Calculated properties

wurtzite GaN, Mg_{Ga}-Si_{Ga}, C1 geometry, q = 0
functional: PBEsol at r²SCAN's lattice
average distance between the defect Si atom and 4 neighboring N atoms: 1.785 Å